Calculated properties

Formula	Symmetry	Functional	Remark	top zone-centre optical mode [cm-1]
trigonal Al₃AsSb₂	P3m1	LAK	without LO-TO splitting	364